DFT results

Formula, Symmetry, Case, Method, Remark, Result
"bare α-quartz SiO2(0001), closed by siloxane bridges", -, "band of the symmetric C-H stretch of CH3 bonded to Si (3 modes per cell) at the reacting site after the step SiMe3(NMe2) → SiMe3* + NMe2*, 1.4 nm² cell", r2SCAN+rVV10, such values missed their lab check in r2SCAN+rVV10; the product may have lower forms, "intensity-weighted average harmonic wavenumber 3021 cm-1; Morse estimate of the anharmonic vibrational wave number 2894 cm-1; harmonic freq. (deuterated, H → D) 2171 cm-1"
HfO2, Pca21, "N on O's site next to a vacancy of O, charge +3, at a 3-fold site of O, C1 symmetry, local vibrational mode: the only one, mainly a stretch of O-N", r2SCAN meta-GGA, "its lab check passed, but had no case like this; may lie within the host's longitudinal optical band", harmonic wavenumber 830 cm-1; harmonic wavenumber after ¹⁴N → ¹⁵N isotopic substitution at the defect N atom 816 cm-1; harmonic frequency ω with an O atom 1.52 Å away from the defect's N labeled as ¹⁸O instead of ¹⁶O 813 cm-1
β-Si3N4(10-10) with 4.5 NH2 and 4.5 NH per nm², -, "band of the N-H stretch of NH bonded to two Si (2 modes per cell) at the reacting site before the step N-H* + Hf(NMe2)4 → N-Hf(NMe2)3* + HNMe2, 1.3 nm² cell", DFT (PBEsol), such values missed their lab check in r2SCAN+rVV10, intensity-weighted average harmonic wavenumber 3394 cm-1
hexagonal La2O3, P-3m1, "N on O's site next to Si on La's site, charge -2, at a 6-fold site of O, C1 but nearly Cs symmetry, local vibrational mode: the highest of 3, mainly a stretch of Si-N", PBEsol at r2SCAN's lattice, "its lab check passed, but had no case like this", harmonic wavenumber 645 cm-1
clean Mo(110), -, "band of the symmetric Mo-C stretch of CH2 bonded to C and two Mo (mixed with the skeletal bend at CH2 bonded to C and three Mo; one mode per cell) at the reacting site after the step Et* → CH2=CH2* + H* (earlier: Et is adsorbed alone), 1.1 nm² cell", DFT (PBEsol), such values missed their lab check in r2SCAN+rVV10; the product may have lower forms, harmonic wavenumber 492 cm-1
bixbyite yttria, -, "N-for-O substitution (NO), charge +2, C1 symmetry, local vibrational mode: the only one, mainly a stretch of O-N", HSE06 at r2SCAN's lattice, "its lab check passed, but had no case like this", harmonic wavenumber 1095 cm-1
hydroxylated alpha-Al₂O₃ (0001) carrying 15.3 × 10¹⁴ bridging OH/cm², -, "gain peak (mostly the antisymmetric deformation of CH3 bonded to Si) in the infrared difference spectrum (after less before, reacting groups only, field normal to the surface, 20 cm-1 line width) of the step O-H* + O-SiMe2(NMe2)* → (O)2SiMe2* + HNMe2 (earlier: SiMe2(NMe2)2 binds at O-H and loses NMe2 as HNMe2), 1.4 nm² cell", r2SCAN+rVV10, such values missed their lab check in r2SCAN+rVV10; the product may have lower forms, harmonic wavenumber 1438 cm-1
fluorite calcium fluoride, -, "O-for-F substitution adjacent to a F vacancy (OF–VF), charge +1, C2v symmetry, local vibrational mode: the only one", r2SCAN meta-GGA, may lie within the host's longitudinal optical band, harmonic wavenumber 448 cm-1